{"compound": "RuH(PF3)4* → Ru(PF3)4* + H* on Ru(0001)", "method": "optB88-vdW//rev-vdW-DF2", "remark": "the same calculation in rev-vdW-DF2 missed its lab check; a bond is so stretched that an adsorbate may be little more than its pieces; the barrier may be too low, as DFT didn't follow the whole path", "activation barrier from the adsorbed reactant [eV]": 0.43}
{"compound": "gas-phase reaction Ru(C2H5)Cp(CO)2 + B(OH)(OSiH3)2 → Ru(OB(OSiH3)2)Cp(CO)2 + C2H6", "system": "second reactant: a molecular model of boron's hydroxyl; surface modeled: silica", "method": "ωB97M-V//ωB97X-D3(BJ)", "remark": "not checked against measurements", "reaction enthalpy at 298 K [kJ/mol]": -24.6, "Gibbs energy of reaction at 100 °C and 1 bar [kJ/mol]": -10.4, "Gibbs energy of reaction at 200 °C and 1 bar [kJ/mol]": -5.8, "Gibbs energy of reaction at 300 °C and 1 bar [kJ/mol]": -1.0, "Gibbs energy of reaction at 400 °C and 1 bar [kJ/mol]": 3.9}